Computed values

bare α-Al2O3(0001), band of the symmetric N-C stretch of CH3 bonded to N (mixed with the rock of CH3 bonded to N; the higher in wavenumber of 2 such; one mode per cell) at the reacting site after the step SiMe2(NMe2)2 → SiMe2(NMe2)* + NMe2*, 1.4 nm² cell
functional: rev-vdW-DF2
remark: other bonds also changed, which the equation doesn't show; the product may have lower forms
mean length of the stretching bonds: 1.447 Å

amorphous SiO₂ with 4.1 OH/nm², band of the antisymmetric C-H stretch of CH2 bonded to C and Si (mixed with the C-H stretch of CH2 bonded to two C; one mode per cell) at the reacting site before the step O-H* + O-Si(nPr)Cl2* → (O)2Si(nPr)Cl* + HCl (earlier: Si(nPr)Cl3 binds at O-H and loses Cl as HCl), slab model with a cell area of 1.5 nm²
functional: rev-vdW-DF2
remark: one small patch, and a learned potential made the glass
mean length of the stretching bonds: 1.107 Å